{"compound": "LiInSn2Cl6", "space_group": "R3", "method": "HSE06", "computed monolayer bandgap Eg [eV]": 3.97}
{"compound": "MnAlTe4", "space_group": "P2/m, monoclinic", "method": "r2SCAN+rVV10", "computed monolayer bandgap Eg [eV]": 0.00}